First-principles data

Na3SbSeS3 in R3m, Sn substituting for Sb, 1 in 4 by GGA-PBEsol (remark: doubtful: it includes the strain energy of another functional's geometry) → energy of substitution 0.26 eV